{"compound": "CdZn3O4", "space_group": "Pmm2", "method": "r²SCAN", "average electron effective mass [m0]": 0.13}